Calculations on zinc-blende SiGe [F-43m] (+1.5% biaxial strain in the (001) plane) with PBE yield a lowest optical phonon at the zone centre (negative if imaginary) of 392.4 cm⁻¹.